DFT results

With r2SCAN+rVV10, we obtain for a rearranged model of NH₂- and NH-bearing amorphous Si₃N₄ with Br replacing NH₂ at an areal density of 1.7 nm⁻² (simulation cell with a 1.16 nm² cross-section parallel to the surface) (remark: from a provisional projection; one patch of a glass that a learned potential made) an avg. ICOHP (Si–N back bonds, intact), before modification, surface Si binding 1 added Br of -7.89 eV and a ⟨ICOHP⟩ of intact Si–N backbonds, after modification, surface Si with 1 added Br of -8.01 eV.